* La2CoSn (R3m, No. 160), (11-20) biaxial strain, ε = +1.6%: HSE06 (remark: without LO-TO splitting) highest zone-center phonon frequency 189 cm⁻¹
* MgPt6Ag (Fm-3m, No. 225): r2SCAN resistivity at 300 K 12.2 μΩ cm
* GaGeSb (R-3m, No. 166): MACE-MPA-0 (machine-learned potential) shear modulus (Hill average) 20.27 GPa, Young's modulus (Hill average) 53.39 GPa, elastic constant C11 79.12 GPa, elastic constant C12 34.85 GPa, elastic constant C13 30.04 GPa, elastic constant C33 90.36 GPa
* SrYIr4 (F-43m, No. 216): PET-OMat-S (machine-learned potential) formation energy -0.52 eV per atom